First-principles data

| formula | space group | case | functional | remark | result |
|---|---|---|---|---|---|
| RuAl2 | I4/mmm | (110) surface, 4.4 Å film | DFT (PBEsol) | - | mean NN distance 2.558 angstrom; geometric slab thickness excluding atomic radii 2.260 angstrom; shortest interatomic distance d<sub>min</sub> 2.558 angstrom |
| Ag3Al4 | R3m | (11-20) surface, 7.3 Å film | DFT (PBE) | doubtful: it includes the strain energy of another functional's geometry | γ<sub>surf</sub> 0.95 J/m^2 |